1. SiO2 (amorphous, dried, strained and exposed Si, free OH: 1.4/nm²), Br atom (bonded to Si of the surface; accepting an H bond from O) of reacted HfBr4 (split into Br3Hf (on O and Si) and Br (on Si)), coverage 0.69 per nm²: r2SCAN on r2SCAN+rVV10 geometries (remark: one small patch, and a learned potential made the glass; the surface is metastable, as it has a lower form; other products may be lower) Br Bader charge (ground state) -0.69 e, Bader charge on core-ionised Br, counting the hole's positive charge 0.09 e, Bader electrons gained by the adsorbate upon core-hole creation (overestimates the charge transfer) 0.16
2. TiSi (titanium monosilicide) (Pnma), randomly distributed substitutional Ti on Si sites, 3.1 per 100 lattice sites, or 6% of the Si sites: DFT-PBEsol smallest nearest-neighbour separation between silicon atoms 2.35 angstrom, shortest Si–Ti distance 2.44 angstrom, smallest nearest-neighbour separation between titanium atoms 2.52 angstrom